Simulation summary

crystal  system  functional  remark  surface formation energy (mean of both faces, relative to the equally strained crystal) [J m⁻²]  excess energy over the strain-free bulk monoclinic polymorph (P21/c) [meV per cation]  magnitude of the vacuum-level offset between the two faces [eV]
slab model of the orthorhombic Pca21 ZrO2 (010) surface (free-standing, 6 cation layers)  unpassivated film, in-plane lattice biaxially strained by -1.5%, c is the polar axis  LDA on r2SCAN+rVV10 geometries  not checked against measurements; it may have no barrier to the lower form; only metastable  2.0  578.9  0.00